When LaScPt2Zn (I-4m2) is calculated with HSE, the formation energy from the elements is -1.11 eV per atom.
When CrIr<sub>5</sub> (Cmmm, no. 65) is calculated with HSE, the DOS within ~0.2 eV of E<sub>F</sub> is 0.575 states/eV per atom, the spin polarisation in the vicinity of the Fermi level is 25.61 % and the highest spin magnetic moment among all atomic sites is 2.964 Bohr magnetons.
When PdIrGe (P4/nmm) is calculated with GGA-PBEsol, the formation energy from the elements is -0.25 eV per atom.
We ran r²SCAN on kesterite Ag<sub>2</sub>ZnSnTe<sub>4</sub> ((001) plane strained biaxially by +1.5%) and found that its minimum optical phonon frequency ω<sub>min</sub> at the Γ point (imaginary modes negative) is 29.16 cm⁻¹.